Simulation summary

The (013) surface of Ni2Rh (space group Immm) was studied in r2SCAN meta-GGA, where its vacuum work function equals 4.89 eV.
Within r2SCAN meta-GGA, the HfZr2C2(1 0 0) surface (space group Fddd, orthorhombic) is found to have a vacuum work function of 3.44 eV.
the Sc2PtGe(1 1 -2) surface (space group P2_1/m, monoclinic) was studied in r2SCAN meta-GGA, where its vacuum work function equals 3.98 eV.
Within r2SCAN meta-GGA, the Ti3GaN(0 1 1) surface (space group Cmcm, orthorhombic) is found to have a vacuum work function of 3.82 eV.
Within r2SCAN meta-GGA, the (31-2) surface of Hf4ZrC4 (space group C2/m) is found to have a vacuum work function of 3.47 eV.
Within r2SCAN meta-GGA, the YCu4Si3(1 0 2) surface (space group P4/mmm, tetragonal) is found to have a vacuum work function of 4.29 eV.
Within r2SCAN meta-GGA, the Ti6SiN4(1 3 0) surface (space group Cmcm, orthorhombic) is found to have a vacuum work function of 3.51 eV.
the Y3Ni6Zn5(1 2 3) surface (space group Immm, orthorhombic) (no spin) was studied in r2SCAN meta-GGA, where its vacuum work function equals 3.80 eV.